At the GFN1-xTB (tight binding) level, the Vac_Ge[0] defect (site 1 of 5) in monoclinic C1 Ge7 (C2/m) (32 atoms per supercell) shows a near-Fermi-level density of states (DOS, window half-width ≈ 0.4 eV) of 0.261 states/eV per atom.